Simulation summary

HfTaC2 in R-3m
functional: DFT (PBE)
density of states within about 0.4 eV of the Fermi level: 0.250 states/eV per atom

rhombohedral CoAl in #166, Al(Co)^0 defect, supercell size: 32 atoms
functional: DFT (PBEsol)
density of states within about 0.4 eV of the Fermi level: 0.857 states/eV per atom
spin polarisation near the Fermi level: -21.90 %
net spin moment of the cell: 7.149 μB
largest spin moment on one atom: 0.634 μB